{"compound": "InGeSn4Te6", "space_group": "C2/m", "method": "DFT-r2SCAN", "remark": "doubtful: the cell and its end members may not have kept one structure", "excess enthalpy over a mechanical mixture of P-3m1 InSn2Te3 and P-3m1 GeSn2Te3 [meV per atom]": 2.876}